First-principles data

| crystal | symmetry | system | functional | remark | result |
|---|---|---|---|---|---|
| Zn5Se3Te2 | No. 44 | (100)-oriented surface, 6.2 Å thick film | HSE06@PBE | - | electron affinity 3.45 eV |
| WSSe | - | two-dimensional structure | GGA-PBEsol | - | computed largest spacing between adjacent energy levels near the Fermi level 1.720 eV; computed energy of the lowest unoccupied state relative to the highest occupied state 1.720 eV |
| Al5GaN4AsP | No. 143 | - | r²SCAN | - | frequency of the highest optical mode at Γ in the computed cell 741.2 1/cm; energy relative to the composition-weighted average of Al5GaN4As2 and Al5GaN4P2 in their P31m forms -0.299 meV per atom |
| SnPb3SSe2Te | No. 47 | - | LDA | doubtful | G_H 32.23 GPa; aggregate Young's modulus Y (VRH) 81.47 GPa; ν_H 0.264; longitudinal acoustic velocity (polycrystalline average) 3.529 km s⁻¹; polycrystalline shear wave velocity 1.998 km s⁻¹; Debye temperature (elastic) 220.0 K |
| NbMoSe2Te2 | No. 187 | substitutional Ta on the Nb site, 1 in every 4 substituted | r2SCAN+rVV10 | - | ΔE_sub 0.11 eV |
| GaAlPSb | No. 156 | (11-20)-oriented surface, 4.1 Å thick film | HSE | - | computed minimum direct band gap 2.380 eV |
| Ag3In | - | (111) thin film, film thickness ~10 Å | GGA-PBEsol | - | work function Φ 4.55 eV |
| Cd5S2SeTe2 | No. 160 | - | GGA-PBEsol | - | G_H 14.74 GPa; aggregate Young's modulus Y (VRH) 40.22 GPa; stiffness matrix element C11 73.30 GPa; stiffness matrix element C12 38.72 GPa; stiffness matrix element C13 35.03 GPa; stiffness matrix element C33 80.57 GPa |
| WMo2 | P-3m1 | (11-20) surface, 11.2 Å film | EAM (force field) | - | γ_surf 2.31 J/m2 |
| dicalcium cuprate | No. 71 | (001)-oriented surface, 6.0 Å thick film | LDA+U | doubtful: it includes the strain energy of another functional's geometry | γ_surf 1.03 J/m2 |
| GaAlNAs | No. 160 | (11-20)-oriented surface, 3.5 Å thick film | PW91 | - | electron affinity 3.33 eV |
| CdZnTe2 | P3m1 | (11-20) surface, 6.6 Å film | PBE0@PBE | - | valence band maximum below the vacuum level 6.32 eV |
| AlGa2B3N6 | No. 8 | (010)-oriented surface, 8.6 Å thick film | LDA | doubtful: the cells may differ in a second way, such as a distortion that only some of them made, so their differences needn't come from the stated change | valence band maximum below the vacuum level 5.56 eV |
| CdNi3O4 | - | sheet | GGA-PBEsol | - | work function Φ 4.66 eV |
| β-H2NiO2 | - | neutral vacancy on the Ni sublattice, (0001) biaxial strain ε = +0.75%, 45-atom cell, relative to the pure elements | rev-vdW-DF2 | - | formation energy 0.48 eV |
| Nb2W2Mo | C2/m | (100) surface, 12.9 Å film | GGA-PBEsol | - | electronic DOS in a window of about ±0.2 eV centered on the Fermi energy 0.610 states/eV per atom |